Simulation summary

compound; system; functional; result
single gas-phase pair of neutral Ca and Hf atoms; lowest electronic state found, spin-unrestricted; scalar-relativistic r2SCAN; "expectation value of S² (1.3 Å apart) 6.01; expectation value of S² (1.4 Å apart) 6.02; expectation value of S² (1.5 Å apart) 6.02; expectation value of S² (1.6 Å apart) 6.02; expectation value of S² (1.8 Å apart) 6.02; expectation value of S² (2 Å apart) 6.03"
single gas-phase pair of neutral Xe and Ba atoms; lowest electronic state found, spin-unrestricted; scalar-relativistic r2SCAN; "expectation value of S² (1.4 Å apart) 2.01; expectation value of S² (1.5 Å apart) 6.01; expectation value of S² (1.6 Å apart) 6.01; expectation value of S² (1.8 Å apart) 0.00; expectation value of S² (2 Å apart) 0.00; expectation value of S² (2.2 Å apart) 0.00"
single gas-phase pair of neutral B and Sn atoms; lowest electronic state found, spin-unrestricted; scalar-relativistic r2SCAN; "expectation value of S² (0.4 Å apart) 0.75; expectation value of S² (0.45 Å apart) 0.75; expectation value of S² (0.5 Å apart) 0.76; expectation value of S² (0.6 Å apart) 0.76; expectation value of S² (0.7 Å apart) 0.76; expectation value of S² (0.8 Å apart) 0.76"
an isolated pair of neutral Al and Cr atoms; lowest electronic state found, spin-unrestricted; scalar-relativistic r2SCAN; "expectation value of S² (1.6 Å apart) 4.28; expectation value of S² (1.8 Å apart) 9.10; expectation value of S² (2 Å apart) 9.30; expectation value of S² (2.2 Å apart) 9.46; expectation value of S² (2.4 Å apart) 8.94"
single gas-phase pair of neutral Ga and Te atoms; lowest electronic state found, spin-unrestricted; scalar-relativistic r2SCAN; "expectation value of S² (0.8 Å apart) 0.75; expectation value of S² (0.9 Å apart) 0.75; expectation value of S² (1 Å apart) 0.75; expectation value of S² (1.1 Å apart) 0.75; expectation value of S² (1.2 Å apart) 0.75; expectation value of S² (1.3 Å apart) 0.75"
single gas-phase pair of neutral Li and Fe atoms; lowest electronic state found, spin-unrestricted; scalar-relativistic r2SCAN; "expectation value of S² (0.07 Å apart) 0.75; expectation value of S² (0.1 Å apart) 0.75; expectation value of S² (0.125 Å apart) 0.75; expectation value of S² (0.15 Å apart) 0.75; expectation value of S² (0.2 Å apart) 0.75; expectation value of S² (0.25 Å apart) 0.75"
an isolated pair of neutral N and Sr atoms; lowest electronic state found, spin-unrestricted; scalar-relativistic r2SCAN; "expectation value of S² (1.6 Å apart) 0.76; expectation value of S² (1.8 Å apart) 0.76; expectation value of S² (2 Å apart) 0.76"
isolated system of two neutral manganese atoms; lowest electronic state found, spin-unrestricted; scalar-relativistic r2SCAN; "expectation value of S² (1.1 Å apart) 2.01; expectation value of S² (1.2 Å apart) 2.01; expectation value of S² (1.3 Å apart) 2.01; expectation value of S² (1.4 Å apart) 2.01; expectation value of S² (1.5 Å apart) 2.01; expectation value of S² (1.6 Å apart) 1.34"